DFT results

tetragonal Zn2GeS4 (I-42m), temperature: 300
functional: PBEsol
lattice thermal conductivity along the most conductive direction at 300 K from the Boltzmann transport equation with PBEsol: 15.46 W/m·K
average lattice thermal conductivity of the isotopically pure crystal at 300 K (BTE, PBEsol): 11.81 W/m·K
proportion of heat-carrying phonon scattering caused by 4-phonon interactions at 300 K (Peierls-Boltzmann equation, DFT-PBEsol): 11.0 %
phonon mean free path at 50% cumulative lattice thermal conductivity at 300 K (BTE, PBEsol): 138.9 nm
phonon thermal conductivity in the a direction at 300 K from the BTE with PBEsol force constants: 9.23 W/m·K
BTE-calculated LTC parallel to the b axis at 300 K using the PBEsol functional: 9.23 W/m·K